Simulation summary

compound  symmetry  method  result
AgBiMoO5  C2/c  r2SCAN shifted to the HSE06 gap  static index of refraction (electronic only) 2.19; ε<sub>∞</sub> 4.81; index of refraction at 589 nm 2.22; long-wavelength Δn 0.318; optical birefringence at 589 nm 0.145; direct absorption edge (α = 1 μm⁻¹) 1.65 eV
K2HgBr2F2  I4/mmm  r2SCAN+rVV10 shifted to the HSE06 gap  static index of refraction (electronic only) 1.75; ε<sub>∞</sub> 3.05; index of refraction at 589 nm 1.79; long-wavelength Δn 0.165; optical birefringence at 589 nm 0.188; V<sub>d</sub> 25
rubidium uranium tantalum oxide (Rb<sub>2</sub>UTaO<sub>6</sub>)  Fm-3m  r2SCAN+U shifted to the HSE06 gap  static index of refraction (electronic only) 2.08; ε<sub>∞</sub> 4.31; index of refraction at 589 nm 2.13; V<sub>d</sub> 26; direct absorption edge (α = 1 μm⁻¹) 4.73 eV; calculated offset of the absorption onset above the band gap 0.92 eV
SrSn2Br6·5H2O  C2/c  r2SCAN+rVV10 shifted to the HSE06 gap  static index of refraction (electronic only) 1.97; ε<sub>∞</sub> 3.88; index of refraction at 589 nm 2.05; long-wavelength Δn 0.046; optical birefringence at 589 nm 0.049; V<sub>d</sub> 17